Relaxed structures from a DFT study of the aqueous cleavage of the Si-O bond of Si(OSiH3)3-OH (a cluster model of SiO2) by HO2⁻ (keeping its O-O bond); 3 further explicit waters

They can include metastable forms and fragments. Learned potentials proposed many of the starting structures.

The reactants' complex (17 H, 9 O and 4 Si atoms, charge -1, singlet), relaxed in B3LYP-D4 in a continuum of water:
30
pbc="F F F"
Si -2.293 -1.039 -1.898
O -1.565 0.091 -0.958
Si -0.129 0.758 -0.534
O 0.917 0.435 -1.761
Si 2.368 -0.232 -2.141
O -0.385 2.38 -0.553
Si -0.032 3.778 0.233
O 0.412 0.249 0.87
O 1.275 -2.204 0.853
O 0.304 -2.789 -0.045
O 2.67 1.409 1.726
O -1.336 -0.431 2.72
O -1.787 -2.894 1.667
H -2.914 -2.076 -1.039
H -3.356 -0.381 -2.697
H -1.316 -1.675 -2.814
H 3.334 -0.053 -1.029
H 2.212 -1.678 -2.428
H 2.885 0.45 -3.352
H -1.014 4.803 -0.195
H -0.123 3.591 1.702
H 1.335 4.235 -0.116
H 0.984 -1.232 0.874
H -0.493 -2.895 0.545
H 3.308 1.21 1.026
H 1.826 0.977 1.418
H -0.685 -0.109 2.025
H -2.084 0.182 2.672
H -2.609 -2.87 1.155
H -1.71 -1.99 2.073

The products' complex (17 H, 9 O and 4 Si atoms, charge -1, singlet), relaxed in B3LYP-D4 in a continuum of water:
30
pbc="F F F"
Si 1.569 -1.764 -1.515
O 1.247 -0.23 -1.001
Si 0.945 0.753 0.25
O 0.8 -0.143 1.587
Si 0.186 -0.425 3.087
O 2.153 1.818 0.424
Si 3.515 2.478 -0.23
O -1.882 -1.726 0.587
O -0.386 1.681 -0.024
O -1.548 0.796 -0.241
O -3.283 1.667 1.557
O -1.607 0.281 -2.818
O -2.2 -2.387 -2.132
H 3.033 -1.991 -1.471
H 0.889 -2.748 -0.643
H 1.087 -1.89 -2.908
H 0.103 -1.887 3.294
H 1.098 0.167 4.095
H -1.155 0.188 3.222
H 3.15 3.358 -1.366
H 4.183 3.271 0.826
H 4.416 1.402 -0.705
H -1.678 -0.775 0.366
H -1.988 -1.492 -2.481
H -2.621 1.34 0.877
H -2.948 1.328 2.4
H -1.553 0.521 -1.839
H -0.7 0.365 -3.147
H -2.695 -1.689 1.111
H -2.131 -2.265 -1.16

An intermediate (17 H, 9 O and 4 Si atoms, charge -1, singlet), relaxed in B3LYP-D4 in a continuum of water:
30
pbc="F F F"
Si -0.445 1.551 2.79
O 0.127 1.289 1.271
Si 0.058 -0.07 0.298
O 1.373 -1.117 0.445
Si 1.599 -2.414 1.435
O -0.86 -0.982 1.465
Si -2.301 -1.738 1.489
O -1.144 -0.219 -0.842
O 1.047 0.809 -0.999
O 2.407 1.075 -0.578
O 1.366 -0.264 -3.457
O 0.036 3.108 -2.005
O -1.168 0.975 -3.422
H 0.183 0.652 3.789
H -1.92 1.415 2.87
H -0.09 2.951 3.137
H 0.627 -3.502 1.167
H 1.544 -2.044 2.87
H 2.961 -2.925 1.138
H -3.438 -0.804 1.268
H -2.391 -2.822 0.474
H -2.472 -2.355 2.831
H -1.072 0.206 -1.723
H 2.645 0.208 -0.184
H 1.321 -1.23 -3.4
H 1.298 0.053 -2.519
H -0.543 3.513 -1.343
H 0.445 2.33 -1.546
H -0.86 1.835 -3.06
H -0.335 0.514 -3.661

An intermediate (17 H, 9 O and 4 Si atoms, charge -1, singlet), relaxed in B3LYP-D4 in a continuum of water:
30
pbc="F F F"
Si 0.076 -2.709 -0.479
O 0.494 -1.583 0.627
Si 0.377 0.115 0.855
O -0.46 0.005 2.288
Si -0.935 -1.306 3.17
O 2.01 0.375 0.97
Si 3.289 -0.657 0.84
O 0.135 2.004 0.97
O -0.385 0.225 -0.667
O -0.791 1.55 -1.134
O 1.484 2.01 -2.576
O -1.898 0.958 -3.567
O -3.362 1.39 -0.215
H 0.739 -2.477 -1.789
H -1.393 -2.759 -0.696
H 0.516 -4.031 0.037
H -1.856 -2.179 2.405
H 0.228 -2.1 3.634
H -1.654 -0.775 4.354
H 3.308 -1.347 -0.472
H 4.514 0.17 0.961
H 3.286 -1.667 1.927
H -0.49 2.259 1.666
H -0.363 2.122 -0.004
H 1.52 2.951 -2.803
H 0.633 1.904 -2.081
H -1.15 0.909 -4.18
H -1.487 1.174 -2.694
H -2.458 1.496 -0.603
H -3.927 1.971 -0.744

An intermediate (17 H, 9 O and 4 Si atoms, charge -1, singlet), relaxed in B3LYP-D4 in a continuum of water:
30
pbc="F F F"
Si 0.048 -2.689 -0.497
O 0.474 -1.554 0.597
Si 0.328 0.141 0.818
O -0.449 0.022 2.282
Si -0.854 -1.295 3.191
O 1.955 0.452 0.865
Si 3.262 -0.539 0.7
O 0.037 2.035 0.949
O -0.477 0.235 -0.679
O -0.878 1.555 -1.167
O 1.455 2.106 -2.485
O -1.858 0.941 -3.636
O -3.457 1.38 -0.317
H 0.674 -2.449 -1.823
H -1.425 -2.762 -0.677
H 0.521 -4.002 0.011
H -1.786 -2.194 2.469
H 0.346 -2.058 3.609
H -1.536 -0.774 4.401
H 3.253 -1.244 -0.605
H 4.462 0.329 0.766
H 3.33 -1.535 1.796
H -0.596 2.265 1.648
H -0.455 2.154 -0.006
H 2.121 1.939 -1.802
H 0.591 1.935 -2.032
H -1.081 0.873 -4.209
H -1.491 1.167 -2.745
H -2.539 1.493 -0.673
H -3.975 2.075 -0.749
